a-InGaZnO4 (cooling rate 3 K/ps), Zn atom (bonded to 4 O; 3.50 Å from the defect) at an O vacancy holding one H (charge -1; as H on metal; the missing O was bonded to 3 Ga; nearest metals Ga at 1.9 Å, Ga at 2.4 Å, Ga at 2.5 Å, Ga at 2.7 Å and Zn at 3.4 Å) / HSE06 on r2SCAN geometries (remark: such values missed their lab check; a learned potential made the glass; it may ionize in a larger cell; metals trap two of the electrons, and in HSE06 such forms are almost never as stable as charge +1) / nuclear quadrupole coupling constant C_Q of ⁶⁷Zn 29.8 MHz
bare monoclinic HfO2(-111), reaction Hf* + 2 GaCl3(g) → [2 Ga in Hf's place, with 2 Cl adsorbed]* + HfCl4(g) at a top Hf atom (originally bonded to 6 O), 1.31 nm² cell / HSE06-D3(BJ)//r2SCAN+rVV10 (remark: not checked against measurements) / conversion energy ΔE_conv -0.90 eV
clean NiAl(110) surface, C atom (in C4F4; bonded to F and C, and to Ni and Al of the surface) of reacted hexafluorobutadiene (split into 2 × F (on Al) and C4F4 (on Al and Ni)), coverage 1.08 × 10¹⁴ cm⁻² / r2SCAN ΔSCF on r2SCAN+rVV10 geometries (remark: not checked against measurements; other products may be lower) / C 1s core-level shift (CLS) referenced to C with 2 F and one C as neighbors in the free C4F6 molecule, with the surface's pre-adsorption work function added -5.74 eV / initial-state component of the C 1s binding-energy shift with respect to C bonded to 2 F and another C in the free C4F6 molecule (vacuum-referenced by adding the adsorbate-free surface's work function) -2.44 eV / final-state contribution ΔE_final to the C 1s BE shift from C bonded to 2 F and C in gaseous C4F6 (vacuum-referenced by adding the adsorbate-free surface's work function) -3.30 eV
HF2⁻ attack on a SiH2(GeH3)-GeH3 cluster representing SiGe with Si–Ge bond rupture in aqueous medium, with 3 extra explicit water molecules and 1 M etchant, via an associative route / ωB97M-V/SMD//B3LYP-D4 (remark: this method missed its lab check) / Gibbs free energy of the fourth transition state (2 H transfers) relative to the separated reactants at 25 °C 73.3 kJ mol⁻¹ / G(product complex) − G(separated reactants) at 25 °C -53.1 kJ mol⁻¹
clean (110) surface of molybdenum, trimethylgallium adsorbed on a full inhibitor layer of (dimethylamino)trimethylsilane (bound by SiMe3(NMe2) → SiC5H14N* + ½ H2; 2.0 per nm²), in-plane cell area 1.54 nm² / r2SCAN+rVV10 (remark: it binds more strongly between the inhibitors) / closest approach of the molecule's Ga to any inhibitor H atom 2.35 angstrom / height of the precursor's Ga relative to the undisturbed layer's topmost non-H atom 0.7 angstrom / Bader charge of the adsorbate -0.02 e
Al(CH3)2Cl adsorbate on the Al/Co-terminated CoAl(110) facet / RPBE//rev-vdW-DF2 (remark: the same calculation in rev-vdW-DF2 missed its lab check; some starts fell apart, so it may be short-lived) / E_ads (negative if bound) -0.54 eV / ΔE_form (ref. Al(s), CH4(g), HCl(g), H2(g)) -0.29 eV
the gas-phase dissociative ionization e⁻ + AlMe2(dmp) → AlMe(dmp) + CH3⁺ + 2 e⁻, dmp: 3-dimethylaminopropyl / ωB97M-V//ωB97X-D3(BJ) (remark: not checked against measurements) / thermodynamic energy threshold E_thr at 0 K 13.54 eV
aqueous germanium–germanium bond oxidation in the Ge(GeH3)F2–GeH3 cluster model of Ge with HO2⁻ as the oxidant, microsolvated by 3 additional H2O, c(etchant) = 1 mol/L, oxidation in multiple steps / ωB97M-V/SMD//B3LYP-D4 (remark: this method missed its lab check; probably too high, as this functional overestimates saddles with a long O-O bond) / free energy of the second transition state (Ge–O bond forming, Ge–Ge and O–O bonds breaking, hydrogen transfer) with respect to the isolated reactants at 25 °C 56.9 kJ mol⁻¹